First-principles data

antipolar orthorhombic (Pbca) ZrO2 co-doped with 3.12 cat.% Sr and 6.25 cat.% Ta, zero pressure, one Zr29Ta2SrO64 SQS
functional: HSE06 on r2SCAN+rVV10 geometries
remark: not checked against measurements
energy relative to the polar o-phase (Pca2_1): -7.8 meV per formula unit

gaseous InH2(OiPr), name: dihydrido(isopropoxo)indium
functional: binary-encounter-Bethe (BEB) theory on G0W0 levels//ωB97X-D3(BJ)
remark: not checked against measurements
electron-impact TICS at 70 eV: 15.9 Å²
electron-impact TICS at 100 eV: 15.6 Å²
electron-impact TICS at 200 eV: 12.7 Å²
electron-impact TICS at 500 eV: 7.67 Å²
electron-impact TICS at 1000 eV: 4.71 Å²

GaP (F-43m) with Te on 3.12% of the P sites (7.7×10²⁰ cm⁻³), periodic array of neutral dopants, at the undoped r2SCAN lattice, no spin-orbit coupling
functional: TASK on r2SCAN geometries
remark: not checked against measurements
band velocity at the Fermi surface normalized to the undoped band's (corrected for the dopant array's band folding): 1.01
unfolded spectral weight at the Fermi level: 92 %
Te contribution to the band at the Fermi level: 2.4 %
percentage contribution of the replaced atom to the undoped band at the Fermi level: 1.2 %

supported Nb4 cluster on low-cristobalite SiO2(101) covered with OSiMe3 at 2.4 groups/nm² and OH at 2.4 groups/nm², lowest-energy structure found, unreacted with the surface
functional: PBEsol
remark: the same calculation in r2SCAN+rVV10 missed its lab check; may include a change of the surface itself; an atom lies within the surface; rests on an intact structure that is metastable against reacting with the surface; the program warned about an electronic state
Eb/n relative to isolated gas-phase atoms (positive = bound): 4.45 eV

trimethylgallium adsorbed on clean GaSb(110), coverage 0.63 per nm², reacted: split into GaC2H6 (on Sb) and CH3 (on Ga), 1 Ga-C bond opened
functional: HSE06-D3//r2SCAN+rVV10
remark: the same calculation in r2SCAN+rVV10 missed its lab check; other products may be lower
reactive adsorption energy from the gas (negative if exothermic): -1.50 eV

B at the coincidence interface of Cu(111) with Ti-terminated TiN(111), one solute atom per 0.66 nm², matched at 4:3 surface cells, rotated by 30°, TiN strained by -2.4% and -2.4%
functional: r2SCAN
remark: not checked against measurements; an idealized interface, with no sites tried inside the TiN; the conductor would break within itself first
free-surface segregation energy from an interstitial site in bulk Cu (negative if bound), solute on the Cu fracture surface: -0.36 eV

non-crystalline In–Ga–Zn oxide with [In]:[Ga]:[Zn] = 1:3:2, O atom (bonded to 4 Zn; 3.44 Å from the defect) at an O vacancy (charge 0; the missing O was bonded to 1 In, 2 Ga and 1 Zn; nearest metals In at 1.6 Å, Ga at 2.0 Å, Zn at 2.1 Å, Ga at 2.2 Å and Zn at 3.6 Å)
functional: r2SCAN
remark: such values missed their lab check; a learned potential made the glass
C_Q(¹⁷O): -2.16 MHz
asymmetry parameter η of the electric field gradient tensor: 0.15

amorphous Ga-Zn-O with Ga:Zn = 1:1, O atom (neighbours Ga at 1.81 Å (which has 4 O), Zn at 1.89 Å (4 O), Ga at 1.90 Å (3 O); 2.96 Å from the defect) at an O vacancy (charge 0; the missing O was bonded to 1 Ga and 2 Zn; nearest metals Ga at 1.5 Å, Zn at 1.8 Å, Zn at 2.1 Å, Ga at 2.8 Å and Ga at 3.3 Å)
functional: LAK with a full core hole on r2SCAN geometries
remark: such values missed their lab check; a learned potential made the glass
ΔE_onset (O K-edge XAS, relative to the same atom without the defect): -0.74 eV
shift in the center of gravity of the O K-edge absorption relative to the same atom without the defect: -0.03 eV

an O vacancy with added F near the interface of HfO2/SiO2 on Si(001) (model 2), 0.0 Å into the Si from interface 1, the upper (001) face of Si against SiO2
functional: HSE06
remark: one site in one model; shallow levels aren't counted
stable charge state q for EF = EV (Si): 1 e
stable charge q with the Fermi energy at the bottom of the Si conduction band: -1 e

O2* on rutile GeO2(110) fluorinated with 5.6 on-top and 5.6 bridging F per nm², non-dissociative adsorption, θ = 0.93 nm⁻²
functional: ωB97M-V//r2SCAN+rVV10
remark: not checked against measurements; depends on the slab's thickness
adsorption energy E_ads (negative = exothermic): -0.12 eV

hydrogen interstitial close to the amorphous Al2O3/amorphous SiO2 interface, depth of 2.6 Å in amorphous Al2O3 from interface 1, 1 O neighbor(s) in charge state +1, 2 Al neighbor(s) in charge state -1, EF = E_VBM of a-Al2O3, referenced to molecular H2
functional: r2SCAN
remark: one site in one model; its depth differs with its charge; not checked against measurements
defect formation energy in charge state -1: 3.15 eV

bare Co(0001), Cl atom (bonded to Ta, and to 2 Co of the surface; one of 2 alike) of intact adsorbed TaCl5, coverage 1.19 per nm²
functional: r2SCAN ΔSCF on r2SCAN+rVV10 geometries
remark: its lab check passed, but had no case like this
Cl 2p3/2 binding energy (referenced to the Fermi level, calibrated to one measured line): 198.89 eV

acetylacetone (enol) adsorbed on GaN(0001), with three F for every four top Ga atoms, non-dissociative adsorption, θ = 0.95 nm⁻²
functional: r2SCAN+rVV10
remark: not checked against measurements; the slab has an unscreened polarization field; a bond of the surface opens
adsorption energy E_ads (negative = exothermic): -2.88 eV

rutile TiO2 (space group P4_2/mnm, tetragonal), Pd replacing Ti (PdTi), charge -1, spin 1/2, about D2h symmetry, nucleus: Ti with 6 O at 1.87 to 2.00 Å, 3.58 Å from the atom with the most spin, mean of 4 alike
functional: r2SCAN on HSE06 geometries
remark: not checked against measurements
nuclear quadrupole coupling constant CQ of ⁴⁷Ti: -27.5 MHz

PtSi (space group Pnma, orthorhombic), MnP prototype, b < a < c setting, [100] tensile loading, other stresses relaxed to zero
functional: RPBE
remark: in r2SCAN the structure is unstable, or nearly so, even before it's strained
true axial stress σt under 15% tensile strain: 8.36 GPa
true axial stress σt under 17.5% tensile strain: 8.19 GPa

amorphous Ga-Zn-O with Ga:Zn = 1:2, Ga atom (bonded to 4 O; 3.61 Å from the defect) at an O vacancy with one H 3.8 Å away (charge -1; as H on metal; the missing O was bonded to 2 Ga and 1 Zn; the metals nearest to the vacant site are Zn at 1.7 Å, Ga at 1.8 Å, Zn at 2.1 Å, Zn at 2.4 Å and Zn at 2.8 Å)
functional: LAK on r2SCAN geometries
remark: such values missed their lab check; a learned potential made the glass; metals trap two of the electrons, and in HSE06 such forms are almost never as stable as charge +1
⁷¹Ga C_Q: -11.4 MHz

beta-Ga2O3, pair made of Ca replacing Ga and a vacant Ga site (CaGa–VGa), Ga sites: CN = 4 to O, d_avg = 1.84 Å, and CN = 6 to O, d_avg = 2.00 Å, M = 1 μB (q = +1), 2 μB (q = 0)
functional: HSE06
remark: the same atoms are lower as another defect; the spin is unsure; may be a broken-symmetry spin state; such values missed their lab check
Franck–Condon shift dFC in charge state +1, from the geometry of charge state 0: 1.20 eV
Huang–Rhys factor on the q = +1 potential energy surface, starting from the q = 0 structure: 31
ħω_eff, charge state q = +1, along the +1/0 configuration coordinate: 32 meV
Franck–Condon shift dFC in charge state 0, from the geometry of charge state +1: 1.28 eV
Huang–Rhys factor on the q = 0 potential energy surface, starting from the q = +1 structure: 31
ħω_eff, charge state q = 0, along the +1/0 configuration coordinate: 36 meV

non-crystalline In–Ga–Zn oxide with [In]:[Ga]:[Zn] = 2:1:1, In atom (with a share of the trapped electrons; neighbours O at 2.10, 2.10, 2.21, 2.32 and 2.33 Å; nearest metal In at 2.89 Å; 2.29 Å from the defect) at an O vacancy (charge 0; the missing O was bonded to 3 In and 1 Zn; nearest metals In at 1.8 Å, Zn at 2.1 Å, In at 2.3 Å, In at 2.3 Å and Ga at 3.3 Å)
functional: HSE06 ΔSCF on r2SCAN geometries
remark: not checked against measurements; a learned potential made the glass
In 3d core-level shift (CLS) from the mean In binding energy in the pristine film: -0.30 eV

amorphous Ga-Zn-O with Ga:Zn = 5:1, O atom (bonded to 2 Ga and 1 Zn; 3.21 Å from the defect) at an O vacancy with one H 2.1 Å away (charge -1; as H on metal; the missing O was bonded to 3 Ga; the metals nearest to the vacant site are Ga at 1.5 Å, Ga at 1.6 Å, Ga at 2.1 Å, Ga at 3.2 Å and Zn at 3.3 Å)
functional: r2SCAN
remark: such values missed their lab check; a learned potential made the glass; metals trap two of the electrons
C_Q(¹⁷O): -5.08 MHz
asymmetry parameter η of the electric field gradient tensor: 0.80

the second intermediate in the aqueous cleavage of the Si-Sb bond of SiF3-SbH2 (a cluster model of antimony-doped silicon) by HF, 3 further explicit waters, etchant at 1 mol/L, associative path; at this point: adduct
functional: B3LYP-D4/C-PCM
interatomic distance r(Si-Sb) for the bond to the departing group: 2.672 Å
interatomic distance between Si and O in the new bond: 2.035 Å
angle θ between the newly formed bond and the bond to the leaving group (LG): 90 °

the aqueous oxidation of the Si-Sb bond of SiF3-SbH2 (a cluster model of antimony-doped silicon) by peracetic acid, 3 further explicit waters, etchant at 1 mol/L, multistep oxidation
functional: LC-ωPBE-D3(BJ)/SMD//B3LYP-D4
remark: this method missed its lab check
ΔG‡(25 °C, largest rise from reactants or any earlier minimum): 60.7 kJ/mol
log10 of the Eyring rate constant per bond (s⁻¹) at 25 °C and 1 M etchant: 2.2

Mo(PhMe)2 adsorbed on Mo(110) precovered with 9.1 O per nm², simulation cell of 1.75 nm² in the surface plane
functional: optB88-vdW//rev-vdW-DF2
remark: the same calculation in rev-vdW-DF2 missed its lab check on clean surfaces; includes a transfer of charge that depends on the cell, and is probably overstated
E_ads (negative if bound): -1.90 eV

amorphous Ga-Zn oxide (Ga:Zn = 2:1), O atom (of a hydroxyl; neighbours Ga at 1.88 Å (which has 4 O), Zn at 2.02 Å (4 O); H at 0.980 Å; 0.98 Å from the defect) at interstitial H (charge +1; as a hydroxyl; nearest metals Ga at 2.4 Å, Zn at 2.4 Å, Ga at 2.6 Å, Ga at 3.1 Å and Ga at 3.3 Å), 1 eV broadening, energy scale calibrated to ZnO's measured peak
functional: LAK with a full core hole on r2SCAN geometries
remark: such values missed their lab check; a learned potential made the glass
oxygen K-edge XAS onset (0.25 Mb cross-section threshold): 533.83 eV
normalized first moment of the O K-edge XAS spectrum over 528–548 eV: 539.55 eV
energy of the 1st of 4 peaks in the oxygen K-edge X-ray absorption spectrum: 535.3 eV
O K-edge XAS peak position (peak 2 of 4): 537.7 eV
O K-edge photoabsorption peak location (no. 3 of 4): 540.2 eV
O K-edge XANES peak energy (peak 4 of 4): 543.2 eV

pristine Al(111) slab, band of the symmetric Al-Mo stretch of Mo bonded to four Al, two Cl and O (mixed with the motion of the slab's own bonds; Mo-Cl stretch of Cl bonded to Mo; one mode per cell) at the reacting site after the step MoO2Cl2 → MoOCl2* + O*, lateral cell size 1.1 nm²
functional: r2SCAN+rVV10
remark: such values missed their lab check in r2SCAN+rVV10; the product may have lower forms; less sure, as it couples to atoms that were held
vibrational frequency in the harmonic approximation: 354 1/cm